DFT results

| Crystal | Space group | Functional | Remark | Result |
|---|---|---|---|---|
| Hf2ZrNb2N5 | R3m | PBE | doubtful: it includes the strain energy of another functional's geometry | ΔHf -1.44 eV per atom |
| rhombohedral CsGeBr3 | R3m | PBE | doubtful | mean electronic dielectric constant ε∞ 4.052; n∞ (orientational average) 2.013 |
| GeZrO3 | Pm-3m | LAK | - | Voigt–Reuss–Hill shear modulus 72.37 GPa; Hill-averaged Young's modulus 189.4 GPa; c11 313.4 GPa; c12 90.44 GPa; c44 53.81 GPa |
| NaCrSe2 | R-3m | LDA | doubtful | hole effective mass (harmonic mean over directions) 2.667 m_0 |